Computed values

Task: estimate the MS-PBEl result for Ta7 Ti1 (P4/mmm, No. 123).
Answer: density of states within about 0.2 eV of the Fermi energy 1.529 states/eV per atom

Task: estimate the LDA result for Hf1 Te6 Ti1 Zr1 (Cm, No. 8).
Answer: density of states within about 0.2 eV of the Fermi energy 0.360 states/eV per atom

Q: What does PBEsol give for Mo2 Pt1 Rh1 (Cmmm, No. 65)?
A: The density of states within about 0.2 eV of the Fermi energy is 0.754 states/eV per atom, the avg. Fermi velocity v_F is 4.524 10⁵ m/s, the Hill shear modulus is 168.0 GPa, the aggregate Young's modulus Y (VRH) is 424.4 GPa, the Voigt-Reuss-Hill Poisson ratio ν_VRH is 0.263 and the polycrystalline longitudinal sound velocity is 6.125 km/s.

Q: What does r2SCAN-L give for C3 Cr2 Lu2 (C2/m, No. 12) (+1.6% isotropic strain within the (100) plane) (remark: doubtful: the average over energy may be far from the value at the Fermi level itself, and can even change the other way)?
A: The density of states within about 0.2 eV of the Fermi energy is 0.631 states/eV per atom.

Q: What does vdW-DF-cx give for TaPtS4 (P2/m)?
A: The density of states within about 0.2 eV of the Fermi energy is 0.535 states/eV per atom.

Q: What does r2SCAN give for Zr2MgN (Cmcm)?
A: The density of states within about 0.2 eV of the Fermi energy is 0.481 states/eV per atom, the Hill shear modulus is 72.03 GPa, the aggregate Young's modulus Y (VRH) is 176.6 GPa, the Voigt-Reuss-Hill Poisson ratio ν_VRH is 0.226, the polycrystalline longitudinal sound velocity is 6.237 km/s and the aggregate shear-wave velocity V_S is 3.712 km/s.

Task: estimate the r2SCAN result for Ag1 Au3 Sn3 (Cm, No. 8).
Answer: density of states within about 0.2 eV of the Fermi energy 0.329 states/eV per atom

Q: What does PBEsol give for Co1 Ge1 La2 Si1 (Cm, No. 8) (uniaxially strained by -1.6% along [100])?
A: The density of states within about 0.2 eV of the Fermi energy is 0.813 states/eV per atom, the strain-induced change in total energy is 1.361 meV per atom and the uniaxial tensile stress (negative in compression) is -1.261 GPa.